the C11b MoSi2(110) / 4 atomic planes of hcp Ru(0001) / C11b MoSi2(110) junction, listed from the bottom up, matched at 1:3:1 surface cells, strained by up to 2.4%, close-packed rows parallel
functional: DFT-r2SCAN
remark: an idealized interface
interlayer spacing (between the Ru and the upper MoSi2): 2.18 Å
minimum Ru-Si distance between the Ru layer and the top MoSi2 layer: 2.36 angstrom
minimum Ru-Mo distance between the Ru layer and the top MoSi2 layer: 2.69 angstrom

bcc Mo(110) / 4 atomic planes of bcc Ta(110) / fcc Cu(111) junction, listed from the bottom up, matched at 7:7:9 surface cells, strained by up to 3.9%, each crystal's close-packed rows turned from the last one's by 0° then 6°
functional: DFT-r2SCAN
remark: an idealized interface
vertical distance between the facing atomic planes of Ta and the Mo below it: 2.29 angstrom
d_min(Mo–Ta) between the lower Mo and the Ta: 2.78 angstrom

hcp Ru(0001) / D019 Al3Y(0001) junction, listed from the bottom up, matched at 16:3 surface cells, strained by up to 0.4%, each crystal's close-packed rows turned from the last one's by 30°
functional: DFT-r2SCAN
remark: an idealized interface
interplanar distance across the Ru/Al3Y interface (Ru lower, Al3Y upper): 2.22 angstrom
minimum Ru-Al interatomic distance, lower Ru to upper Al3Y: 2.43 angstrom
minimum Ru-Y interatomic distance, lower Ru to upper Al3Y: 2.70 angstrom

fcc Ir(111)/bcc Mo(110)/fcc Ir(111) trilayer with a spacer 7 atomic planes thick, listed from the bottom up, matched at 15:14:15 surface cells, strained by up to 1.4%, each crystal's close-packed rows turned from the last one's by 11° then 11°, the two leads aligned
functional: DFT-r2SCAN
remark: an idealized interface
vertical distance between the facing atomic planes of Mo and the Ir below it: 2.29 angstrom
d_min(Ir–Mo) between the lower Ir and the Mo: 2.48 angstrom